formula, symmetry, functional, remark, result
NdMo2SbO9, C2/c, HSE06, 4f levels left out, computed smallest direct gap 4.33 eV; computed E_gap with SO coupling 4.27 eV; computed direct band gap with SOC 4.32 eV
NaAgGaF6, P42nm, r²SCAN, -, computed smallest direct gap 0.66 eV
NaMnBr2Cl, Cmcm, HSE06, -, computed smallest direct gap 4.48 eV
RbHg(OCN)3, Pnma, HSE06, -, computed smallest direct gap 4.92 eV; computed E_gap with SO coupling 4.77 eV; computed direct band gap with SOC 4.91 eV
RbBaUSe4, I4mm, r2SCAN+rVV10, -, computed smallest direct gap 0.96 eV; computed E_gap with SO coupling 0.71 eV
Rb2Np3IrO12, P1, r2SCAN+U, -, computed smallest direct gap 0.28 eV
SrCrF6, C2/m, HSE06, -, computed smallest direct gap 2.99 eV
K5OI2Br, Immm, HSE06, -, computed smallest direct gap 2.63 eV; computed E_gap with SO coupling 2.63 eV; computed direct band gap with SOC 2.63 eV
Mn2(CO3)3, P-1, HSE06, -, computed smallest direct gap 2.48 eV
Tl6TeO6, R-3, HSE06, -, computed smallest direct gap 2.56 eV; computed E_gap with SO coupling 2.43 eV; computed direct band gap with SOC 2.46 eV
BaCuTiS3, Cmcm, HSE06, -, computed smallest direct gap 2.08 eV
K4HI2Cl, P2/m, HSE06, -, computed smallest direct gap 4.90 eV; computed E_gap with SO coupling 4.81 eV; computed direct band gap with SOC 4.90 eV
RbNaSc2Cl8, R-3, HSE06, -, computed smallest direct gap 6.11 eV; computed E_gap with SO coupling 6.09 eV
PdGaF6, P-1, HSE06, -, computed smallest direct gap 2.77 eV
Sr3Fe2TeO9, P-3c1, HSE06, -, computed smallest direct gap 4.06 eV; computed E_gap with SO coupling 4.05 eV
Cs2RuBr2Cl4, I4/mmm, HSE06, -, computed smallest direct gap 1.78 eV
Tl2BaSnTe4, I-42m, HSE06, -, computed smallest direct gap 1.00 eV; computed E_gap with SO coupling 0.70 eV; computed direct band gap with SOC 0.94 eV
MnGa2I6Cl2, C2/m, HSE06, -, computed smallest direct gap 3.26 eV; computed E_gap with SO coupling 3.02 eV
CaFe2O4-type BaLa2O4, -, HSE06, -, computed smallest direct gap 4.62 eV; computed E_gap with SO coupling 4.50 eV
C9H11ClCuN6, Pmn2_1, HSE06, -, computed smallest direct gap 3.86 eV
Ce3Mn2N6, I4/mmm, HSE06, -, computed smallest direct gap 0.51 eV
ScPaS4, C2/m, HSE06, -, computed smallest direct gap 2.38 eV; computed E_gap with SO coupling 2.27 eV; computed direct band gap with SOC 2.34 eV
Na2LiInF6, P2_1/c, HSE06, -, computed smallest direct gap 7.68 eV; computed E_gap with SO coupling 7.67 eV
C14H12O8S4, P-1, HSE06, -, computed smallest direct gap 1.59 eV; computed E_gap with SO coupling 1.58 eV
KMgCoH6, P312, HSE06, -, computed smallest direct gap 4.52 eV; computed E_gap with SO coupling 4.22 eV
zinc borate phosphate, Cm, HSE06, -, computed smallest direct gap 5.42 eV; computed E_gap with SO coupling 5.31 eV
Cs2AlF6, Fm-3m, r²SCAN, -, computed smallest direct gap 0.14 eV
BaAcAgS3, Cmcm, HSE06, -, computed smallest direct gap 3.14 eV; computed E_gap with SO coupling 2.83 eV; computed direct band gap with SOC 3.14 eV
MnSO4, P-1, r2SCAN+U, -, computed smallest direct gap 3.81 eV
NaGaSeS, I2_12_12_1, HSE06, -, computed smallest direct gap 3.29 eV; computed E_gap with SO coupling 3.27 eV
In2SnGeBr6, P4mm, HSE06, -, computed smallest direct gap 1.00 eV; computed E_gap with SO coupling 0.79 eV; computed direct band gap with SOC 0.80 eV
BaRh2(P2O7)2, P-1, GW (G0W0@r2SCAN), -, computed smallest direct gap 4.32 eV; quasiparticle weight at the valence band maximum 0.75; QP renormalization factor Z_CBM 0.76; computed E_gap with SO coupling 4.26 eV; computed direct band gap with SOC 4.31 eV